{"compound": "ordered In0.25Ga0.25Al0.5N", "space_group": "P3m1, #156", "method": "AK13", "relative permittivity ε_r (electronic contribution, averaged over directions)": 5.007, "direction-averaged n(0)": 2.238}
{"compound": "YSbS", "space_group": "Pmmn, #59", "system": "with the lattice vectors of YAsS", "method": "DFT-PBEsol", "compression modulus [GPa]": 141}
{"compound": "CsHBr2", "space_group": "I4/mcm, #140", "system": "shear strain of +1.5% between the [110] and [001] directions", "method": "vdW-DF3-opt2", "computed bandgap [eV]": 4.30}
{"compound": "NiAg6Al", "space_group": "P4/mmm, #123", "method": "r2SCAN+rVV10", "V/N [Å^3/atom]": 15.8}
{"compound": "IrF4", "space_group": "Fdd2, #43", "system": "at 2.5 gigapascals", "method": "SCAN+rVV10", "magnetic moment [μB per atom]": 0.20}
{"compound": "Si7Ge2Sn5", "space_group": "R3m", "method": "DFT-PBEsol", "V/N [Å^3/atom]": 25.3}
{"compound": "chalcopyrite CuGaSe2", "system": "-1.6% (110) biaxial strain", "method": "DFT-HSE06", "strain perpendicular to the (110) plane [%]": 1.298}
{"compound": "NbNiSi3", "space_group": "Cmmm, #65", "system": "uniaxial strain ∥ [001]: -0.8%", "method": "DFT-PBEsol", "electronic density of states near the Fermi level (within about 0.2 eV) [states/eV per atom]": 0.505, "E_strain [meV/atom]": 0.537, "axial stress under uniaxial loading (tensile positive) [GPa]": -1.520}
{"compound": "ordered Mo3Sn0.5Ge0.5", "space_group": "P4/mmm, #123", "method": "rMS-RPBEl", "formation energy per atom [eV/atom]": 0.16}
{"compound": "Ti3S4SeTe", "space_group": "P3m1, #156", "system": "at 4 gigapascals", "method": "HSE06+D3(BJ)", "electronic density of states near the Fermi level (within about 0.2 eV) [states/eV per atom]": 0.210}
{"compound": "SrLi2Pd", "space_group": "Cmcm", "method": "DFT-r2SCAN", "mass density [g/cm³]": 3.660, "mean nearest-neighbor separation [angstrom]": 2.791, "unit cell dimension a [angstrom]": 4.280, "lattice constant b [angstrom]": 10.96, "c-axis lattice parameter [angstrom]": 8.047, "⟨d_NN⟩ (Li site, 6-fold coordination) [angstrom]": 2.799}
{"compound": "F", "space_group": "Cmce, #64", "method": "GW (G0W0@HSE06)", "computed lowest direct band-gap energy E_dir [eV]": 10.90}
{"compound": "EuCuSBr", "space_group": "P4/nmm", "method": "MS1", "magnetic moment [μB per atom]": 1.73}
{"compound": "Ga2Si2O7", "space_group": "C2/m, #12", "system": "uniaxial strain ∥ [001]: -3.6%", "method": "HSE06+BSE", "refractive index at 589 nm including excitonic effects": 1.860}
{"compound": "Ca2MgAg4Ga3", "space_group": "P-4m2, #115", "method": "DFT-PBEsol", "V/N [Å^3/atom]": 20.6}
{"compound": "Sc5GaP6", "space_group": "P4/mmm", "method": "PET-OMAD-S (machine-learned potential)", "frequency of the lowest Γ-point optical mode (negative values denote imaginary frequencies) [cm⁻¹]": 25.69}
{"compound": "C4Cl3CoO4Si", "space_group": "R3, #146", "system": "at 4.5 gigapascals", "method": "HSE06+D3", "V/N [Å^3/atom]": 15.6}
{"compound": "Co2Zn2SnSi", "space_group": "Amm2", "method": "DFT-PBEsol", "formation energy per atom [eV/atom]": -0.14}
{"compound": "LaAu2GaO4", "space_group": "C2/m, #12", "system": "with the lattice vectors of LaAu2AlO4", "method": "GW (G0W0@r2SCAN)", "computed bandgap [eV]": 2.03}
{"compound": "CuAu-ordered GaP0.5As0.5", "method": "rev-vdW-DF2", "V/N [Å^3/atom]": 22.2}
{"compound": "PtGe3Ni2Si3", "space_group": "Amm2, #38", "system": "at 12 gigapascals", "method": "BLYP", "remark": "doubtful", "electronic density of states near the Fermi level (within about 0.2 eV) [states/eV per atom]": 0.360}
{"compound": "GeH3F", "space_group": "P2_1/c, #14", "method": "rev-vdW-DF2", "formation energy per atom [eV/atom]": -0.53}
{"compound": "MoW", "space_group": "P4/nmm", "method": "DFT-r2SCAN", "unit cell dimension a [angstrom]": 3.159, "c-axis lattice parameter [angstrom]": 6.319, "mass density [g/cm³]": 14.73, "mean nearest-neighbor separation [angstrom]": 2.734}
{"compound": "Pd3Mg7", "space_group": "Im-3m, #229", "method": "PET-OMat-S (machine-learned potential)", "V/N [Å^3/atom]": 20.3}